{"formula": "Mg-Ru compound Mg5Ru", "sg": "C2/m, No. 12", "xc": "r²SCAN", "L*": 80, "CIE 1976 a* coordinate": 0.00, "colour coordinate b*": -6, "CIE 1976 a,b chroma": 6}
{"formula": "CrNi5Pd2", "sg": "I4/mmm", "xc": "r²SCAN", "L*": 87, "CIE 1976 a* coordinate": 0.00, "colour coordinate b*": 4, "CIE 1976 a,b chroma": 4}
{"formula": "Ba-Pt-Ga compound BaPt2Ga", "sg": "Pmmn, No. 59", "xc": "r²SCAN", "L*": 79, "CIE 1976 a* coordinate": 2, "colour coordinate b*": 9, "CIE 1976 a,b chroma": 9}
{"formula": "BaOsO3", "sg": "Pm-3m", "xc": "r²SCAN", "L*": 53, "CIE 1976 a* coordinate": 14, "colour coordinate b*": 24, "CIE 1976 a,b chroma": 28}
{"formula": "MgPtZn2", "sg": "I4/mmm", "xc": "r²SCAN", "L*": 81, "CIE 1976 a* coordinate": -1, "colour coordinate b*": 1, "CIE 1976 a,b chroma": 2}
{"formula": "Y-Sc-Au compound YSc3Au2", "sg": "Pmc21, No. 26", "xc": "r²SCAN", "L*": 74, "CIE 1976 a* coordinate": 5, "colour coordinate b*": 1, "CIE 1976 a,b chroma": 5}
{"formula": "Li2CuP (lithium copper phosphide)", "sg": "P63/mmc, No. 194", "xc": "r²SCAN", "L*": 63, "CIE 1976 a* coordinate": 1, "colour coordinate b*": -7, "CIE 1976 a,b chroma": 7}
{"formula": "Sc3PtGa2Al3", "sg": "P-62m", "xc": "r²SCAN", "L*": 79, "CIE 1976 a* coordinate": -3, "colour coordinate b*": 6, "CIE 1976 a,b chroma": 6}
{"formula": "CaMg2Pd2As2 (calcium magnesium palladium arsenide)", "sg": "R-3m, No. 166", "xc": "r²SCAN", "L*": 67, "CIE 1976 a* coordinate": 6, "colour coordinate b*": 1, "CIE 1976 a,b chroma": 6}
{"formula": "Ti-Nb-Ga compound Ti3NbGa2", "sg": "P4/mmm, No. 123", "xc": "r²SCAN", "L*": 80, "CIE 1976 a* coordinate": -1, "colour coordinate b*": 6, "CIE 1976 a,b chroma": 6}
{"formula": "Ti4VH10 (titanium vanadium hydride)", "sg": "I4/m, No. 87", "xc": "r²SCAN", "L*": 78, "CIE 1976 a* coordinate": 1, "colour coordinate b*": 5, "CIE 1976 a,b chroma": 5}
{"formula": "Ca-Ni-Sn compound Ca4NiSn8", "sg": "Pmm2, No. 25", "xc": "r²SCAN", "L*": 83, "CIE 1976 a* coordinate": 3, "colour coordinate b*": 8, "CIE 1976 a,b chroma": 8}
{"formula": "Y-Sc-Rh-Cu compound YScRhCu", "sg": "F-43m, No. 216", "xc": "r²SCAN", "L*": 71, "CIE 1976 a* coordinate": -1, "colour coordinate b*": 8, "CIE 1976 a,b chroma": 8}
{"formula": "VCr5Ge2 (vanadium chromium germanide)", "sg": "P-4m2, No. 115", "xc": "r²SCAN", "L*": 84, "CIE 1976 a* coordinate": 0.00, "colour coordinate b*": 0.00, "CIE 1976 a,b chroma": 0.00}
{"formula": "LiPb2PdO6 (lithium lead palladium oxide)", "sg": "P21/c, No. 14", "xc": "r²SCAN", "L*": 59, "CIE 1976 a* coordinate": -4, "colour coordinate b*": -2, "CIE 1976 a,b chroma": 5}
{"formula": "Ca4AuInN2 (calcium gold indium nitride)", "sg": "Amm2, No. 38", "xc": "r²SCAN", "L*": 67, "CIE 1976 a* coordinate": 1, "colour coordinate b*": -5, "CIE 1976 a,b chroma": 5}
{"formula": "Y7Ir2S2", "sg": "Imm2", "xc": "r²SCAN", "L*": 70, "CIE 1976 a* coordinate": 3, "colour coordinate b*": 7, "CIE 1976 a,b chroma": 7}
{"formula": "Ti-Fe-Rh compound Ti8FeRh3", "sg": "P4/mmm, No. 123", "xc": "r²SCAN", "L*": 83, "CIE 1976 a* coordinate": -3, "colour coordinate b*": 6, "CIE 1976 a,b chroma": 6}
{"formula": "CaPdAuBi", "sg": "F-43m", "xc": "r²SCAN", "L*": 82, "CIE 1976 a* coordinate": -2, "colour coordinate b*": 16, "CIE 1976 a,b chroma": 16}
{"formula": "Mg5Au4Zn4", "sg": "I4/m", "xc": "r²SCAN", "L*": 91, "CIE 1976 a* coordinate": -1, "colour coordinate b*": 0.00, "CIE 1976 a,b chroma": 1}
{"formula": "SrMg2GaSi (strontium magnesium gallium silicide)", "sg": "I4mm, No. 107", "xc": "r²SCAN", "L*": 78, "CIE 1976 a* coordinate": 1, "colour coordinate b*": 7, "CIE 1976 a,b chroma": 7}
{"formula": "Li-Ca-Sn compound Li5Ca7Sn11", "sg": "Cmcm, No. 63", "xc": "r²SCAN", "L*": 74, "CIE 1976 a* coordinate": -3, "colour coordinate b*": 0.00, "CIE 1976 a,b chroma": 3}
{"formula": "half-Heusler HoPtBi", "xc": "r²SCAN", "L*": 75, "CIE 1976 a* coordinate": 1, "colour coordinate b*": -4, "CIE 1976 a,b chroma": 4}
{"formula": "Y-Rh-Cu compound Y5Rh4Cu", "sg": "P4/mmm, No. 123", "xc": "r²SCAN", "L*": 73, "CIE 1976 a* coordinate": 10, "colour coordinate b*": 12, "CIE 1976 a,b chroma": 15}